Computed values

Compound & Space group & Case & Theory & Remark & Result & lab value \\
\hline
As1 Ti1 & P6$_3$/mmc & ε_[1$\bar{1}$00] = -1%, uniaxial & DFT (PBE) & - & mean atomic volume 17.4 Å³ per atom & - \\
GeTi2O6 & C222 & - & SevenNet-l3i5 (machine-learned potential) & - & mean atomic volume 19.2 Å³ per atom & - \\
Ba1 Mo1 S3 & P6$_3$/mmc & (11$\bar{2}$0) in-plane biaxial strain of -1.6% & SevenNet-l3i5 (machine-learned potential) & - & mean atomic volume 22.6 Å³ per atom & - \\
Al12 Mo2 Nb1 Ta1 & Pmmm & (001) in-plane biaxial strain of -1.5% & PET-OMat-S (machine-learned potential) & - & mean atomic volume 15.2 Å³ per atom & - \\
Cr3Si-type V$_3$Ge & - & - & SevenNet-l3i5 (machine-learned potential) & - & formation energy per atom -0.34 eV/atom & formation enthalpy -141.2 kJ/mol (cubic, 298 K) \\
Bi1 Ge1 S4 Sb1 & R3m & - & rev-vdW-DF2 & doubtful: the gap is so narrow that the bands may be inverted & harmonic mean of the directional hole effective masses 0.493 m_0 & - \\
SrCaTiMnO6 & Pmmm & - & PBE+U & - & net spin moment 0.30 Bohr magnetons per atom & - \\
O3 Sn1 Zn1 & R32 & - & SCAN & - & CBM effective mass 0.20 m_0 & - \\